Simulation summary

At the r2SCAN level, monoclinic Fe2SrGe2 (No. 12) shows a mean net atomic charge of Sr from Bader analysis of 1.36 e, a mean net atomic charge of Fe from Bader analysis of 0.20 e and a mean net atomic charge of Ge from Bader analysis of -0.88 e.
According to r2SCAN, rhombohedral PuCr4Se8 (No. 166) has a worst-axis ρ_0λ of 196 ×10⁻¹⁶ Ω m² and a transport spin polarization of 100 %.
At the r2SCAN+U level, tetragonal MnFr2F4 (No. 139) shows a modulus of the Mn atomic spin moment with SO coupling of 4.22 μ_B.
According to r2SCAN, orthorhombic GaBiCaB2O7 (No. 35) has a modulus of rigidity of 75.9 GPa, a Young's modulus of 195 GPa, a lateral contraction ratio ν of 0.29, a crystallographic density D_x of 5.70 g/cc, a modulus of hydrostatic compression of 152 GPa and an elastic anisotropy (universal index) of 0.08.
At the r2SCAN level, orthorhombic Ga2InCu (No. 63) shows a Cu 3d projected DOS at the Fermi level (states/eV per Cu atom) of 0.12, an In 5s projected DOS at the Fermi level (states/eV per In atom) of 0.15, an In 5p projected DOS at the Fermi level (states/eV per In atom) of 0.27, a Ga 4s projected DOS at the Fermi level (states/eV per Ga atom) of 0.15 and a Ga 4p projected DOS at the Fermi level (states/eV per Ga atom) of 0.27.
At the r2SCAN+rVV10 level, monoclinic Bi2Ba3Sb4 (No. 12) shows a volume-normalised absorption cross-section of a small spherical particle in water over 400–700 nm of 14 μm²/μm³ and a volume-normalised absorption cross-section of a small spherical particle in water over 700–1350 nm of 5.5 μm²/μm³.
At the r2SCAN+rVV10 shifted to the HSE06 gap level, monoclinic AcCe2Rb3Te6 (No. 12) shows a theoretical energy difference ΔE (absorption onset minus band gap) of 1.30 eV, a direct absorption onset at α = 10 μm⁻¹ of 4.12 eV, an absorption coefficient at 589 nm from direct transitions of 0.00 per μm and an ideal solar conversion efficiency of a 0.5 micron thick PV cell without phonon-assisted absorption of 2.1 %.
At the r2SCAN level, tetragonal BiHg3Li4 (No. 139) shows a bare intraband plasma frequency ħω_p of 5.16 eV, a smallest principal Drude plasma energy ħω_p of 2.60 eV, a lowest plasmon energy of 9.94 eV, a plasmonic quality factor −ε_1/ε_2 at 633 nm of 0.82, a total solar absorptance of an opaque surface of 28 % and a luminous transmittance T_lum for a 10 nm thin film of 19 %.
At the r2SCAN level, tetragonal NiCe2O2Se2 (No. 115) shows a D(E_F) of 0.76 per eV per atom.
According to HSE06, monoclinic BaAs3 (No. 14) has a theoretical bandgap of 1.56 eV.
According to r2SCAN, tetragonal ZnRuCr (No. 107) has a bare intraband plasma frequency ħω_p of 2.42 eV, a smallest principal Drude plasma energy ħω_p of 0.82 eV, a lowest plasmon energy of 14.15 eV, a total solar absorptance of an opaque surface of 42 %, a luminous transmittance T_lum for a 10 nm thin film of 13 % and a hyperbolic window width of 0.00 eV.
According to r2SCAN, HfRh2 (Cmmm) has an average Bader volume per Hf atom of 12.4 Å³ and an average Bader volume per Rh atom of 17.3 Å³.